Formula  Space group  Case  Method  Remark  Result
Al1 B1 N2  P3m1, trigonal  (0001)-plane biaxial strain: +2%, cell clamped out of plane  GGA-PBEsol  -  ⟨d_NN⟩ 1.657 Å; shortest Al–neighbor distance in the first coordination shell 1.822 Å; longest Al bond length in the first coordination shell 1.903 Å
double perovskite Ca2FeMoO6  -  (010)-plane biaxial strain: +3%, cell clamped out of plane  GGA-PBEsol  doubtful  ⟨d_NN⟩ 2.042 Å; shortest O–neighbor distance in the first coordination shell 1.948 Å; longest O bond length in the first coordination shell 1.981 Å
copper(II) bromide  -  2D sheet  GGA-PBE  -  ⟨d_NN⟩ 2.422 Å; vertical distance between the top and bottom atoms 2.971 Å
rhombohedral lithium niobate  R3c, rhombohedral  (10-10)-plane biaxial strain: +2.4%, cell clamped out of plane  GGA-PBEsol  -  ⟨d_NN⟩ 1.926 Å; shortest O–neighbor distance in the first coordination shell 1.875 Å; longest O bond length in the first coordination shell 2.286 Å
tetragonal PbTiO3  P4mm  +1.5% uniaxial strain along [110], other dimensions held  GGA-PBE  -  ⟨d_NN⟩ 1.993 Å; shortest O–neighbor distance in the first coordination shell 1.738 Å; longest O bond length in the first coordination shell 2.002 Å
YNbO4  P-4m2  -  LDA  doubtful  ⟨d_NN⟩ 2.067 Å; shortest O–neighbor distance in the first coordination shell 1.993 Å
Mo1 Ta1  Cmmm, orthorhombic  +3.6% [100]/[010] shear strain  GGA-PBE  -  ⟨d_NN⟩ 2.765 Å; shortest Ta–neighbor distance in the first coordination shell 2.765 Å; longest Ta bond length in the first coordination shell 2.886 Å
ordered GdGe0.5Si0.5  Amm2, orthorhombic  (001)-plane biaxial strain: +1.6%, cell clamped out of plane  GGA-PBEsol  -  ⟨d_NN⟩ 2.791 Å; shortest Si–neighbor distance in the first coordination shell 2.589 Å; longest Si bond length in the first coordination shell 2.589 Å
Mo1 Re1 S4  Cm, monoclinic  uniaxial [010] strain of +2.4%, laterally clamped  PBE+D3(BJ)  -  ⟨d_NN⟩ 2.388 Å; shortest S–neighbor distance in the first coordination shell 2.366 Å; longest S bond length in the first coordination shell 2.439 Å
As1 S1 Sb1 Te2  -  2D sheet, biaxial strain ε_∥ = +2%  GGA-PBE  -  ⟨d_NN⟩ 2.886 Å; vertical distance between the top and bottom atoms 6.545 Å; shortest Sb–neighbor distance in the first coordination shell 2.920 Å; longest Sb bond length in the first coordination shell 2.984 Å
Mg1 Pb1 S2  P-6m2, hexagonal  in the PbCdS2 lattice  r²SCAN+rVV10  -  ⟨d_NN⟩ 2.566 Å; average Mg-site bond length (3 nearest neighbors) 2.412 Å
Cl1 F1 H1 Rb1  Ima2, orthorhombic  in the CsHClF lattice  GGA-PBEsol  -  ⟨d_NN⟩ 1.715 Å; average Rb-site bond length (12 nearest neighbors) 3.470 Å
gallium(II) sulfide  -  2D sheet, uniaxial strain of -1.6% parallel to the shortest primitive vector  GGA-PBEsol  -  ⟨d_NN⟩ 2.322 Å; vertical distance between the top and bottom atoms 4.626 Å; shortest Ga–neighbor distance in the first coordination shell 2.322 Å; longest Ga bond length in the first coordination shell 2.433 Å; in-plane transverse strain 0.415 %
Sc1 Se2 Te2 V1  P-6m2, hexagonal  (0001)-plane biaxial strain: +2%, cell clamped out of plane  PBE+D3(BJ)  -  ⟨d_NN⟩ 2.721 Å; shortest Sc–neighbor distance in the first coordination shell 2.901 Å; longest Sc bond length in the first coordination shell 2.901 Å
Al1 Ga2 In1 O6  Cm, monoclinic  uniaxial [001] strain of +2%, laterally clamped  GGA-PBE  -  ⟨d_NN⟩ 1.913 Å; shortest Ga–neighbor distance in the first coordination shell 1.858 Å; longest Ga bond length in the first coordination shell 1.933 Å
Al12 Nb1 Ta2 Ti1  Pmmm, orthorhombic  +6.75% [010]/[001] shear strain  GGA-PBE  -  ⟨d_NN⟩ 2.714 Å; shortest Ti–neighbor distance in the first coordination shell 2.708 Å; longest Ti bond length in the first coordination shell 2.995 Å
cubic perovskite potassium magnesium fluoride  -  (001)-plane biaxial strain: +3.6%, cell clamped out of plane  GGA-PBE  -  ⟨d_NN⟩ 2.230 Å; shortest Mg–neighbor distance in the first coordination shell 2.023 Å; longest Mg bond length in the first coordination shell 2.096 Å
Ca4 O8 Pb1 Sn1  P2/m, monoclinic  (100)-plane biaxial strain: -3%, cell clamped out of plane  r²SCAN  -  ⟨d_NN⟩ 2.161 Å; shortest O–neighbor distance in the first coordination shell 2.011 Å; longest O bond length in the first coordination shell 2.460 Å
Ni3In3Sb2  Pmm2  on the lattice of Ag3In3Sb2  GGA-PBE  -  ⟨d_NN⟩ 2.656 Å; average first-shell bond length around the Ni site 2.866 Å
Co1 Si1 Ti1  P-62m, hexagonal  (0001)-plane biaxial strain: +1%, cell clamped out of plane  GGA-PBE  -  ⟨d_NN⟩ 2.433 Å; shortest Si–neighbor distance in the first coordination shell 2.351 Å; longest Si bond length in the first coordination shell 2.633 Å
Mo1 Si6 W2  Fmmm, orthorhombic  uniaxial [001] strain of +1.5%, laterally clamped  GGA-PBEsol  -  ⟨d_NN⟩ 2.589 Å; shortest Mo–neighbor distance in the first coordination shell 2.605 Å; longest Mo bond length in the first coordination shell 2.633 Å
Al2 C4 W3 Zr3  P-3m1, trigonal  in the Ti3W3Al2C4 lattice  GGA-PBE  -  ⟨d_NN⟩ 2.234 Å; average first-shell bond length around the Zr site 2.216 Å
Al1 Bi1 Fe2 O6  C2/m, monoclinic  in the ScBiFe2O6 lattice  GGA-PBEsol  -  ⟨d_NN⟩ 1.937 Å; average Al-site bond length (6 nearest neighbors) 2.179 Å
ordered Hf0.5Zr0.5O2  P-4m2, tetragonal  +6.75% [001]/[110] shear strain  GGA-PBEsol  -  ⟨d_NN⟩ 2.059 Å; shortest O–neighbor distance in the first coordination shell 2.053 Å; longest O bond length in the first coordination shell 2.071 Å
C2 Ta1 W1  R-3m, rhombohedral  (10-10)-plane biaxial strain: -4.5%, cell clamped out of plane  GGA-PBE  -  ⟨d_NN⟩ 2.127 Å; shortest W–neighbor distance in the first coordination shell 2.122 Å; longest W bond length in the first coordination shell 2.171 Å
gold  Fm-3m, cubic  (001)-plane biaxial strain: +1.6%, cell clamped out of plane  GGA-PBEsol  -  ⟨d_NN⟩ 2.908 Å; shortest Au–neighbor distance in the first coordination shell 2.908 Å; longest Au bond length in the first coordination shell 2.931 Å
Fe3 Ga1  Fm-3m, cubic  in the Fe3Si lattice  GGA-PBEsol  -  ⟨d_NN⟩ 2.395 Å; average Ga-site bond length (8 nearest neighbors) 2.395 Å
Ge2 Pb1 Si1  P3m1, trigonal  (0001)-plane biaxial strain: +1.6%, cell clamped out of plane  GGA-PBE  -  ⟨d_NN⟩ 2.570 Å; shortest Ge–neighbor distance in the first coordination shell 2.427 Å; longest Ge bond length in the first coordination shell 2.813 Å
Sn2Si3Ge5  R3m  -4.5% uniaxial strain along [1-100], other dimensions held  GGA-PBE  -  ⟨d_NN⟩ 2.448 Å; shortest Ge–neighbor distance in the first coordination shell 2.419 Å; longest Ge bond length in the first coordination shell 2.574 Å
Al1 F1 H2  P4/mmm, tetragonal  in the GaH2F lattice  r²SCAN  -  ⟨d_NN⟩ 1.758 Å; average Al-site bond length (4 nearest neighbors) 1.692 Å
Li2TaSbO6  R3  +2.4% biaxial strain in the (11-20) plane, other dimensions held  GGA-PBEsol  -  ⟨d_NN⟩ 1.988 Å; shortest O–neighbor distance in the first coordination shell 1.963 Å; longest O bond length in the first coordination shell 2.099 Å
ordered Cd0.5Mg0.5Cl2  -  2D sheet, biaxial strain ε_∥ = +0.8%  GGA-PBE  -  ⟨d_NN⟩ 2.566 Å; vertical distance between the top and bottom atoms 2.824 Å; shortest Cl–neighbor distance in the first coordination shell 2.542 Å; longest Cl bond length in the first coordination shell 2.676 Å